| crystal | space group | method | result |
|---|---|---|---|
| monoclinic Cr1 S4 U1 | No. 10 | r²SCAN+rVV10 shifted to the HSE06 gap | static index of refraction (electronic only) 2.75; electronic dielectric constant 7.54; real refractive index (589 nm) 3.07; long-wavelength Δn 0.487; 589 nm birefringence 0.686; direct-transition absorption onset at α = 1 × 10⁴ cm⁻¹ 2.40 eV |
| monoclinic Au1 Mg1 Pt1 | No. 8 | DFT (r2SCAN) | platinum 5d density of states at the Fermi energy per eV per platinum atom 0.17; gold 5d density of states at the Fermi energy per eV per gold atom 0.061 |